Calculated properties

Sc5InO9 [Cm, monoclinic] by SevenNet-0 (machine-learned potential) => shear modulus (Hill average) 55.66 GPa, Young's modulus (Hill average) 146.5 GPa, highest zone-centre vibration of the computed cell 660.5 cm⁻¹, energy of mixing from In2O3 and Sc2O3 in the C2/m structure 11.59 meV/atom, Poisson's ratio (Hill average) 0.316, longitudinal speed of sound in a polycrystal 6.713 km/s
ordered Si0.5Ge1.5N2O [P1, triclinic] by MACE-MPA-0 (machine-learned potential) => shear modulus (Hill average) 61.91 GPa, Young's modulus (Hill average) 152.6 GPa, highest zone-centre vibration of the computed cell 915.1 cm⁻¹, energy of mixing from Ge2N2O and Si2N2O in the Cmc21 structure 0.324 meV/atom
CuGaPCl [R3m, rhombohedral] by SevenNet-l3i5+D3(BJ) (machine-learned potential) => shear modulus (Hill average) 25.90 GPa, Young's modulus (Hill average) 68.23 GPa, elastic constant C11 113.7 GPa, elastic constant C12 47.27 GPa, elastic constant C13 37.04 GPa, elastic constant C33 94.46 GPa
Ga3As2PO12 [C2, monoclinic] by DFT (PBEsol) => shear modulus (Hill average) 22.56 GPa, Young's modulus (Hill average) 55.80 GPa, highest zone-centre vibration of the computed cell 1118 cm⁻¹, energy of mixing from GaPO4 and GaAsO4 in the P3121 structure 1.039 meV/atom, Poisson's ratio (Hill average) 0.237, longitudinal speed of sound in a polycrystal 4.063 km/s
Na3LiBr3Cl [R3m] by PET-OMat-S (machine-learned potential) => shear modulus (Hill average) 3.69 GPa, Young's modulus (Hill average) 10.26 GPa, highest zone-centre vibration of the computed cell 286.1 cm⁻¹, energy of mixing from Na3LiBr4 and Na3LiCl4 in the P-43m structure 1.893 meV/atom, Poisson's ratio (Hill average) 0.391, longitudinal speed of sound in a polycrystal 2.998 km/s
PtCoOSe [R3m, rhombohedral] by PET-OMAD-S (machine-learned potential) => shear modulus (Hill average) 29.12 GPa, Young's modulus (Hill average) 82.51 GPa, elastic constant C11 190.5 GPa, elastic constant C12 107.8 GPa, elastic constant C13 123.1 GPa, elastic constant C33 559.1 GPa
Ba2ScGaO4F2 [I4/mmm, tetragonal] by SevenNet-l3i5 (machine-learned potential) => shear modulus (Hill average) 67.17 GPa, Young's modulus (Hill average) 168.7 GPa, highest zone-centre vibration of the computed cell 660.1 cm⁻¹, energy of mixing from BaGaO2F and BaScO2F in the P4/mmm structure -16.48 meV/atom, Poisson's ratio (Hill average) 0.256, longitudinal speed of sound in a polycrystal 5.954 km/s
In4AlGaAs6 [Cm] by SevenNet-l3i5 (machine-learned potential) => shear modulus (Hill average) 24.74 GPa, Young's modulus (Hill average) 64.43 GPa, highest zone-centre vibration of the computed cell 321.9 cm⁻¹, energy of mixing from In2GaAs3 and In2AlAs3 in the Imm2 structure -0.575 meV/atom
CaCdZn [Ima2, orthorhombic] by PET-MAD-S 1.6 (machine-learned potential) => shear modulus (Hill average) 19.13 GPa, Young's modulus (Hill average) 49.91 GPa
AgCuAl2 [Imm2, orthorhombic] by PET-MAD-S 1.6 (machine-learned potential) => shear modulus (Hill average) 41.10 GPa, Young's modulus (Hill average) 108.2 GPa, Poisson's ratio (Hill average) 0.317, longitudinal speed of sound in a polycrystal 4.955 km/s, transverse speed of sound in a polycrystal 2.567 km/s, elastic Debye temperature 346.9 K
ordered MgAl0.5In1.5S4 [R-3m, rhombohedral] by PET-OMAD-S (machine-learned potential) => shear modulus (Hill average) 25.50 GPa, Young's modulus (Hill average) 68.18 GPa, highest zone-centre vibration of the computed cell 361.6 cm⁻¹, energy of mixing from MgIn2S4 and MgAl2S4 in the Fd-3m structure 11.01 meV/atom
ordered Ga0.6Al0.4P0.2Sb0.6As0.2 [Cm, monoclinic] by PET-OMat-S (machine-learned potential) => shear modulus (Hill average) 32.99 GPa, Young's modulus (Hill average) 82.11 GPa, highest zone-centre vibration of the computed cell 388.4 cm⁻¹, energy of mixing from Ga3Al2PAs4 and Ga3Al2PSb4 in the Cm structure 0.868 meV/atom, Poisson's ratio (Hill average) 0.244, Vickers hardness (empirical estimate) 4.981 GPa